Calculated properties

(CH3)2NNH2(ad) on a Rh(111) slab preloaded with 1.9 C5H4Et groups per nm², 1.57 nm² cell
functional: rev-vdW-DF2
remark: this method missed its lab check on clean surfaces
adsorption energy (negative if bound): -1.18 eV